DFT results

Compound, Symmetry, Theory, Remark, ΔHf [eV atom⁻¹]
CSi5, R32, MS2, doubtful: it includes the strain energy of another functional's geometry, 0.26